Computed values

According to r²SCAN, Ag₃Se₄V (space group Ima2) (remark: doubtful: it includes the strain energy of another functional's geometry) has an energy relative to the P-43m order of 138.7 meV/atom. At the GGA-PBEsol level, Au₃NaTe₄Zr (space group P4̄2m) shows an energy relative to the P-43m order of 115.1 meV/atom. According to LDA, B₃N₄Sc (space group Amm2) (Imm2 ordering) (remark: doubtful: a label or description may not fit the structure that was computed) has an energy relative to the P-43m order of -183.3 meV/atom. According to TPSSh, Ag₃HfNaS₄ (space group Ima2) (remark: doubtful: it includes the strain energy of another functional's geometry) has an energy relative to the P-43m order of 79.32 meV/atom. According to HSEsol, ordered Hg₀.₇₅Zn₀.₂₅S (space group P4̄3m) (P4̄2m ordering) (remark: doubtful: it includes the strain energy of another functional's geometry) has an energy relative to the P-43m order of 0.043 meV/atom.